{"compound": "ClF3 on the clean bixbyite In2O3(111) surface", "system": "intact molecule, surface coverage 0.56 nm^-2", "method": "r2SCAN+rVV10", "remark": "partly dissociated, with a bond stretched by over 18%; at best metastable, as a reacted form is lower in r2SCAN+rVV10", "shortest adsorbate–surface F–In distance [angstrom]": 2.13, "shortest adsorbate–surface Cl–O distance [angstrom]": 1.91, "largest adsorption-induced change in Cl-F bond length [angstrom]": 0.385}